Cs₃UNp₂Se₆ (space group C2/m, no. 12)
functional: r²SCAN+rVV10
a-axis hole effective mass: 1.4 m_0
hole effective mass along the b axis: 6.0 m_0